{"compound": "S1 Zn1", "space_group": "P3m1", "system": "free holes", "method": "HSE06+SOC", "Seebeck coefficient at 900 K and a carrier concentration of 1e+18 cm⁻³ [uV/K]": 724, "Seebeck coefficient at 900 K and a carrier concentration of 1e+19 cm⁻³ [uV/K]": 526, "Seebeck coefficient at 900 K and a carrier concentration of 1e+21 cm⁻³ [uV/K]": 152}
{"compound": "Ba(OH)Cl", "space_group": "Pnma", "system": "electrons", "method": "HSE06+SOC", "Seebeck coefficient at 900 K and a carrier concentration of 1e+18 cm⁻³ [uV/K]": -585, "Seebeck coefficient at 900 K and a carrier concentration of 1e+19 cm⁻³ [uV/K]": -389, "Seebeck coefficient at 900 K and a carrier concentration of 1e+20 cm⁻³ [uV/K]": -208, "Seebeck coefficient at 900 K and a carrier concentration of 1e+21 cm⁻³ [uV/K]": -104}
{"compound": "Au1 Ba2 O6 Y1", "space_group": "Fm-3m", "system": "free holes", "method": "HSE06+SOC", "Seebeck coefficient at 900 K and a carrier concentration of 1e+18 cm⁻³ [uV/K]": 872, "Seebeck coefficient at 900 K and a carrier concentration of 1e+19 cm⁻³ [uV/K]": 674, "Seebeck coefficient at 900 K and a carrier concentration of 1e+20 cm⁻³ [uV/K]": 476, "Seebeck coefficient at 900 K and a carrier concentration of 1e+21 cm⁻³ [uV/K]": 280}